Simulation summary

Sr₃WTe₅ (strontium tungsten telluride) in #47 by r2SCAN → D_calc 5.91 g/cc, E_hull (compound itself excluded from the hull) 308 meV atom⁻¹, cohesive energy of the solid 3.84 eV per atom, density of states at the Fermi energy 0.47 per eV per atom
Fe₂AgGe (iron silver germanide) in #147 by r2SCAN → D_calc 8.38 g/cc, E_hull (compound itself excluded from the hull) 49 meV atom⁻¹, cohesive energy of the solid 4.02 eV per atom, density of states at the Fermi energy 0.41 per eV per atom
Ni₂B (nickel boride) in #140, (332) surface plane, spin-unpolarized by r2SCAN → work function 5.06 eV
AgRuS3 in P21, no spin by r²SCAN+rVV10 → D_calc 6.07 g/cc, cohesive energy of the solid 4.24 eV per atom, density of states at the Fermi energy 0.247 per eV per atom
CrIr intermetallic in #51 by r2SCAN → formation energy per atom -0.25 eV per atom
LiGeBO₃ in #9 by HSE06 → calculated lowest direct bandgap 3.69 eV
CuFe₂O₄ (copper iron oxide) in #74 by r²SCAN+U → Js 0.00 T, min(E_non-FM) − EFM -185 meV per magnetic atom; vs experiment: CuFe2O4 (tetragonal spinel, I41/amd): saturation magnetisation = 0.17 T (298 K, slow cooled)
LiCuO₂ (lithium copper oxide) in #88 by r²SCAN+U → formation energy per atom -1.20 eV per atom